Simulation summary

## As1 Au2 Ba2 Sn1 (space group P$\bar{6}$m2, hexagonal), Ga-on-As substitution, site fraction 1/4
PET-OMAD-S (machine-learned potential) results
substitution energy: 0.83 eV